Simulation summary

Compound & Symmetry & Functional & Remark & Result \\
\hline
ordered LaCd0.5Zn0.5PO & P-4m2 & MACE-MPA-0 (machine-learned potential) & - & isotropic shear modulus μ (Hill approximation) 36.40 GPa; Hill Young's modulus EH 93.74 GPa; single-crystal elastic constant C11 149.2 GPa; single-crystal elastic constant C12 46.90 GPa; single-crystal elastic constant C13 45.33 GPa; single-crystal elastic constant C33 100.4 GPa \\
W4Ni & I4/m & SevenNet-l3i5 (machine-learned potential) & - & isotropic shear modulus μ (Hill approximation) 70.65 GPa; Hill Young's modulus EH 194.3 GPa; single-crystal elastic constant C11 361.4 GPa; single-crystal elastic constant C12 176.2 GPa; single-crystal elastic constant C13 232.9 GPa; single-crystal elastic constant C33 333.6 GPa \\
Ti2Pd4Ni2B & I4/mmm & MACE-MPA-0 (machine-learned potential) & doubtful: the cell is unstable against strain in DFT & isotropic shear modulus μ (Hill approximation) 36.68 GPa; Hill Young's modulus EH 102.3 GPa; single-crystal elastic constant C11 230.7 GPa; single-crystal elastic constant C12 170.7 GPa; single-crystal elastic constant C13 110.2 GPa; single-crystal elastic constant C33 220.0 GPa \\
W2Co3Cu & R-3m & PET-OMat-S (machine-learned potential) & - & isotropic shear modulus μ (Hill approximation) 117.5 GPa; Hill Young's modulus EH 302.4 GPa; single-crystal elastic constant C11 407.3 GPa; single-crystal elastic constant C12 164.6 GPa; single-crystal elastic constant C13 146.6 GPa; single-crystal elastic constant C33 395.8 GPa \\
Ti7Ni & I4/mmm & MEAM (force field) & doubtful: it relaxed to a cell whose proportions differ from the given one's by over 8% & isotropic shear modulus μ (Hill approximation) 84.82 GPa; Hill Young's modulus EH 185.4 GPa; single-crystal elastic constant C11 465.1 GPa; single-crystal elastic constant C12 -4.20 GPa; single-crystal elastic constant C13 -63.66 GPa; single-crystal elastic constant C33 152.1 GPa \\
Sr2Cu2HfSe5 & C2/m & PET-OMat-S (machine-learned potential) & - & isotropic shear modulus μ (Hill approximation) 23.99 GPa; Hill Young's modulus EH 61.38 GPa; Voigt-Reuss-Hill Poisson ratio ν_VRH 0.279; longitudinal sound velocity vl (polycrystalline) 3.569 km s⁻¹; isotropic aggregate VS 1.975 km s⁻¹; elastic Debye temperature θD 228.2 K \\
Ag5SbTe4 & C2/m & PET-MAD-S 1.6 (machine-learned potential) & - & isotropic shear modulus μ (Hill approximation) 12.69 GPa; Hill Young's modulus EH 34.56 GPa; Voigt-Reuss-Hill Poisson ratio ν_VRH 0.361; longitudinal sound velocity vl (polycrystalline) 2.807 km s⁻¹; isotropic aggregate VS 1.308 km s⁻¹; elastic Debye temperature θD 147.6 K \\
ordered Sc0.625Ga0.375N & C222 & PET-OMat-S (machine-learned potential) & - & isotropic shear modulus μ (Hill approximation) 119.1 GPa; Hill Young's modulus EH 296.9 GPa; relative energy vs. P2/m ordering 8.479 meV atom⁻¹; Voigt-Reuss-Hill Poisson ratio ν_VRH 0.246; longitudinal sound velocity vl (polycrystalline) 8.279 km s⁻¹; isotropic aggregate VS 4.804 km s⁻¹ \\
Ta2Cr2AlC3 & P6_3/mmc & MACE-MPA-0 (machine-learned potential) & - & isotropic shear modulus μ (Hill approximation) 143.9 GPa; Hill Young's modulus EH 352.6 GPa; single-crystal elastic constant C11 477.9 GPa; single-crystal elastic constant C12 140.2 GPa; single-crystal elastic constant C13 129.1 GPa; single-crystal elastic constant C33 256.4 GPa \\
Ru4GaGe3 & R3 & SevenNet-l3i5 (machine-learned potential) & - & isotropic shear modulus μ (Hill approximation) 49.00 GPa; Hill Young's modulus EH 132.6 GPa; single-crystal elastic constant C11 239.8 GPa; single-crystal elastic constant C12 126.8 GPa; single-crystal elastic constant C13 98.49 GPa; single-crystal elastic constant C33 232.4 GPa \\
InGeSb & Cm & PET-MAD-S 1.6 (machine-learned potential) & - & isotropic shear modulus μ (Hill approximation) 18.13 GPa; Hill Young's modulus EH 48.42 GPa; Γ-point frequency of the computational cell's topmost phonon branch 160.2 cm^-1; Voigt-Reuss-Hill Poisson ratio ν_VRH 0.335; longitudinal sound velocity vl (polycrystalline) 3.269 km s⁻¹; isotropic aggregate VS 1.628 km s⁻¹ \\
YRu & Pm-3m & PET-OMAD-S (machine-learned potential) & - & isotropic shear modulus μ (Hill approximation) 37.87 GPa; Hill Young's modulus EH 102.0 GPa; single-crystal elastic constant C11 177.0 GPa; single-crystal elastic constant C12 78.23 GPa; single-crystal elastic constant C44 31.67 GPa; Voigt-Reuss-Hill Poisson ratio ν_VRH 0.347 \\
MnCo2Pd5 & Cmmm & SevenNet-0 (machine-learned potential) & - & isotropic shear modulus μ (Hill approximation) 36.50 GPa; Hill Young's modulus EH 99.57 GPa; Voigt-Reuss-Hill Poisson ratio ν_VRH 0.364; longitudinal sound velocity vl (polycrystalline) 4.084 km s⁻¹; isotropic aggregate VS 1.888 km s⁻¹; elastic Debye temperature θD 260.9 K \\
Sn3Pb5O8 & I4mm & SevenNet-l3i5 (machine-learned potential) & - & isotropic shear modulus μ (Hill approximation) 12.99 GPa; Hill Young's modulus EH 33.36 GPa; single-crystal elastic constant C11 60.56 GPa; single-crystal elastic constant C12 55.75 GPa; single-crystal elastic constant C13 8.85 GPa; single-crystal elastic constant C33 21.91 GPa \\
Ba4Ru2SO7 & C2/m & PET-MAD-S 1.6 (machine-learned potential) & - & isotropic shear modulus μ (Hill approximation) 39.18 GPa; Hill Young's modulus EH 103.1 GPa; Voigt-Reuss-Hill Poisson ratio ν_VRH 0.316; longitudinal sound velocity vl (polycrystalline) 4.742 km s⁻¹; isotropic aggregate VS 2.462 km s⁻¹; elastic Debye temperature θD 322.7 K \\
ordered Hf0.5Ti0.5MoN & Pm & MACE-MPA-0 (machine-learned potential) & - & isotropic shear modulus μ (Hill approximation) 85.26 GPa; Hill Young's modulus EH 227.7 GPa; Voigt-Reuss-Hill Poisson ratio ν_VRH 0.335; longitudinal sound velocity vl (polycrystalline) 5.954 km s⁻¹; isotropic aggregate VS 2.964 km s⁻¹; elastic Debye temperature θD 424.1 K \\